Simulation summary

Within PBEsol ΔSCF on r²SCAN+rVV10 geometries, a surface O atom (bonded to H and Si, and to Mo of the adsorbate; 0.1 Å below the adsorbate-free surface's top heavy atom; one of 2 alike) beside reacted MoO2Cl2 (split into Cl2MoO (on O) and O (on Si)) on silicon (111) surface with one OH bonded to every outermost atom (0.87 nm⁻² coverage) (remark: its lab check passed, but had no case like this; an idealized termination; other products may be lower) is found to have a core-level O 1s binding energy (from the vacuum level of the adsorbate-free surface, calibrated to one measured line) of 536.83 eV. Within LDA on r²SCAN+rVV10 geometries, a vacuum-separated HfO2 (001) slab containing 6 cation planes and constructed from the antipolar orthorhombic structure (space group Pbca) (indexed with a = 10.0 Å, b = 5.2 Å, c = 5.0 Å, no adsorbates, Al-doped in the first cation layer, 2 Al on Hf sites and 1 O vacancy per 52 Å² cell) (remark: not checked against measurements) is found to have a solution energy (taking up corundum and giving off monoclinic HfO2) of 0.031 eV per Al and a change on doping in the vacuum-level step (face near the dopants minus far face) of -0.82 eV. the reaction of BCl3 with HBr to form BBrCl2 and HCl in the gas phase was studied in ωB97M-V//ωB97X-D3(BJ) (remark: this method missed its lab check on activation energies), where its activation enthalpy at 298 K (from separated reactants, singlet path) equals 96.3 kJ/mol. The arsenic–vacancy pair in cubic diamond (C) (net magnetization 1 μB (q = 0), 0 μB (q = -1)) was studied in HISS (remark: such values missed their lab check), where its vertical emission energy if radiative (electron capture at charge 0) equals 4.38 eV, its vertical photoionization energy (electron release from charge -1) equals 4.57 eV, its vertical emission energy if radiative (hole capture at charge -1) equals 1.45 eV and its vertical photoionization energy (hole release from charge 0) equals 1.64 eV. An In atom (neighbours O at 2.06, 2.12, 2.14, 2.21 and 2.28 Å; nearest metal Ga at 3.01 Å; 2.59 Å from the defect) at an O vacancy holding one H (charge 0; as H on metal; the missing O was bonded to 3 In and 1 Zn; nearest metals Zn at 2.3 Å, In at 2.3 Å, In at 2.3 Å, In at 2.6 Å and In at 3.0 Å) in amorphous InGaZnO_x (In/Ga/Zn molar ratio 1/3/6) was studied in HSE06 on r²SCAN geometries (remark: a learned potential made the glass; it may ionize in a larger cell; this form is never the stable one in HSE06), where its net s spin on the atom (in its PAW sphere) equals 0.015 electrons, its net p spin on the atom (in its PAW sphere) equals 0.004 electrons and its net d spin on the atom (in its PAW sphere) equals 0.000 electrons. Within LAK on r²SCAN geometries, an O atom (bonded to 3 Ga at 1.84 to 2.11 Å) in amorphous In-Ga oxide (In:Ga = 1:2) (defect-free, quenched sample 7) (remark: such values missed their lab check; a learned potential made the glass) is found to have a quadrupole coupling C_Q of ¹⁷O of 4.24 MHz. Within DFT-r2SCAN, interstitial H in α-quartz GeO2 (P3121) (charge +1, C1 symmetry, atom: the defect's H, with 1 O as neighbours) is found to have an on-site force constant (stiffest axis, with all other atoms held) of 37.1 eV/Å², an on-site force constant (middle axis, with all other atoms held) of 5.32 eV/Å², an on-site force constant (softest axis, with all other atoms held) of 1.64 eV/Å² and a harmonic zero-point energy with H less that with D of 89 meV. Within binary-encounter-Bethe (BEB) theory on Hartree-Fock orbitals with an ωB97M-V threshold, gaseous Ni(PMe3) (name: (trimethylphosphine)nickel) (remark: not checked against measurements; its ionization threshold is unsure; a ground state's spin is unsure) is found to have a peak total electron-impact ionization cross section of 17.2 Å². Within r²SCAN on HSE06 geometries, hydrogen at an interstitial site paired with a silver atom occupying a zinc lattice site in ZnO (charge +1, spin 1/2, about Cs symmetry, nucleus: O with 3 Zn at 1.94 to 2.01 Å and 1 Ag at 2.02 Å, 2.02 Å from the atom with the most spin, mean of 2 alike) (remark: sensitive to the k-mesh; in a test radical the isotropic part was over 25% off the all-electron value) is found to have an isotropic ¹⁷O hyperfine coupling a of -21.7 MHz and an axial ¹⁷O hyperfine coupling b (A∥ = a + 2b) of -22.8 MHz. Within rev-vdW-DF2, a 3-atom Nb cluster on bare rutile TiO2(110) (lowest form found, unreacted with the surface) (remark: the same calculation in r2SCAN+rVV10 missed its lab check; rests on an intact structure that is metastable against reacting with the surface; depends on the slab's thickness) is found to have an energy per atom relative to the bulk metal of 1.68 eV. Within rev-vdW-DF2, the surface reaction MoF5* + SiH3* → MoF4* + SiH3F* on an Mo/Si-terminated (110) slab of tetragonal MoSi2 (remark: this method puts whole depositions too far uphill) is found to have a reaction energy (each species adsorbed separately) of -0.98 eV. A vanadium atom occupying a molybdenum lattice site in hexagonal MoC (P-6m2) was studied in RPBE on r²SCAN geometries (remark: not checked against measurements), where its solution energy (against bulk V and bulk Mo) equals 0.07 eV.